DFT (r2SCAN) predicts that Zr3GeO8 (space group I-42m) has a largest squared coupling factor of the longitudinal thickness mode of 6.1 %, a piezoelectric charge coefficient d33 along the direction of its maximum of 31.8 pC/N, a piezoelectric coefficient e33 along the direction of its maximum of 1.96 C m⁻², a maximum e31,f of 3.99 C m⁻², a piezoelectric voltage coefficient g33 along the direction of its maximum of 104.7 mV m/N and a max. harvester FoM e31,f²/ε of 56.8 GPa.
PBEsol, quasi-harmonic to first order gives MgPdGa (space group Pnma) an average linear thermal expansion coefficient at 300 K (PBEsol) of 17.2 ppm/K, an average αL (PBEsol, 300–1000 K) of 18.0 ppm/K, an average Grüneisen parameter at 300 K (PBEsol) of 1.84 and an αV BT (300 K, PBEsol) of 4.45 MPa/K.
DFT (r2SCAN) predicts that SrMg4Si (space group Cmcm) has a net spin moment of 0.00 μB/atom.
rev-vdW-DF2 gives Bi4SnTe7 (space group P-3m1) a formation energy per atom of -0.24 eV per atom. In the lab, Bi4SnTe7 (P-3m1) shows a formation enthalpy of -255.8 kJ/mol (298 K, EMF).
hybrid DFT (HSE06) gives LiGeSbTe3 (space group Cm) a calculated lowest direct bandgap of 0.39 eV.
r2SCAN+rVV10 with independent particles and HSE06's gap predicts that LiBaSb (space group P63/mmc) has an independent-particle electronic dielectric constant of 8.49, a polarization anisotropy of the absorption onset of 0.52 eV, a theoretical maximum solar cell efficiency for a film 500 nm thick of 25.4 % and an α(589 nm) of 13.02 per μm.
DFT (PBEsol) predicts that LaRu2As2 (space group I4/mmm) has an electrical resistivity at 300 K of 57.5 uOhm cm.
r2SCAN+rVV10 predicts that Ag2SiP2 (space group I-42d) has a formation energy per atom of -0.11 eV per atom.
DFT (r2SCAN) gives SrTa2N4 (space group Cmcm) a largest principal effective mass of holes of 2.36 m0, a hole density-of-states effective mass of 1.53 m0, a separation ΔE between the top valence band and the next lower band at the hole band edge of 0.49 eV, a closest approach in energy of the top valence band to the next lower band around the VBM of 0.00 eV and a limited electron density-of-states effective mass of 0.56 m0.
r2SCAN+rVV10 predicts that Cs2Sr(TeO3)2 (space group R-3m) has a calculated density of 4.93 g/cm^3, a signed distance to the hull of all other phases (positive above) of 7 meV atom⁻¹ and a cohesive energy (E_coh) of 4.21 eV per atom.
DFT (r2SCAN) predicts that TiAl4 (space group I4/m) has a formation energy per atom of -0.23 eV per atom.
at 0 K, the Pockels tensor gives NaMgH3 (space group Pnma) a largest clamped electro-optic coefficient of 0.00 pm/V, a max. n³r^S/ε (ε parallel to the field) of 0.00 pm/V and a maximum clamped electro-optic figure of merit n³r of 0.0 pm/V.